Computed values

When N on O's site next to Y on Hf's site in monoclinic HfO2 (space group P21/c) (charge +3, spin 1/2, on the O site with 3 Hf at a mean 2.08 Å, about C1 symmetry, nucleus: Y with 6 O at 2.11 to 2.30 Å and 1 N at 2.95 Å, part of the defect, 2.95 Å from the atom with the most spin) is calculated with HSE06, the ∫(ρ↑ − ρ↓) dV over the atom's Voronoi cell is -0.001 electrons, the local p-channel spin population (PAW-sphere projection) is -0.001 electrons and the Nd↑ − Nd↓ in the atom's PAW sphere is -0.001 electrons.